DFT results

According to PBE, Mn6W6C in No. 227 has a lattice parameter a of 10.98 Å.